Sc2Ni2Sn (Cmmm) / DFT (PBEsol) / calculated electronic band gap 0.00 eV